DFT (PBE) gives the NiTiGe₂(1 0 0) surface [Pmn2₁, no. 31] (9.8 Å slab) a work function φ of 4.26 eV.

DFT (PBEsol) gives the TiHfCSi(1 0 0) surface [Pmn2₁, no. 31] (6.1 Å slab) a work function φ of 3.20 eV.

rVV10 gives a nanosheet of C [R3̄m, no. 166] (number of layers: 1) (remark: doubtful) a work function φ of 4.29 eV. In the lab, C (graphene) shows a work function of 4.5 eV (monolayer, neutral graphene).

optB88-vdW gives a slab cut parallel to the (110) plane of NiBe (thickness ≈ 11 Å) a work function φ of 5.38 eV.

revPBE gives the B32 ZnLi(1 1 1) surface (14.2 Å slab) a work function φ of 2.36 eV.

r2SCAN meta-GGA predicts that the α-TiO(1 0 0) surface (12.3 Å slab) has a work function φ of 3.22 eV. In experiments on TiO (phase not stated), the work function is 4.7 eV (photoemission spectroscopy).

DFT (PBEsol) gives a slab cut parallel to the (110) plane of AlBeB (t ≈ 9 Å, outermost Al atoms replaced with Mg) a work function φ of 3.88 eV.

PBE+D2 gives the Al₆Cu(1 0 0) surface [C2/m, no. 12] (13.3 Å slab) a work function φ of 4.34 eV.

DFT (PBE) predicts that the NiCoB₂(0 1 0) surface [Amm2, no. 38] (7.3 Å slab) has a work function φ of 4.97 eV.

DFT (PBE) predicts that the hexagonal MoSi₂(0001) surface (8.8 Å slab) has a work function φ of 4.17 eV. Experiment gives MoSi2 (I4/mmm) a work function of 4.5 eV.

DFT-LDA predicts that the NiPtSi₂(1 0 0) surface [Pmn2₁, no. 31] (3.5 Å slab) has a work function φ of 5.09 eV.

DFT (PBEsol) predicts that a neutral vacancy on the S sublattice (V_S) (next to 2 Nb and 1 W) in a sheet of W₂NbS₆ (27-atom supercell) (remark: doubtful) has a work function φ of 5.80 eV.